First-principles data

- CoMnFeCrN$_{4}$ (I$\bar{4}$): r2SCAN Fermi-level density of states 0.39 per eV per atom
- Fe$_{3}$Sn$_{7}$ (Im$\bar{3}$m): r2SCAN Fermi-level density of states 0.624 per eV per atom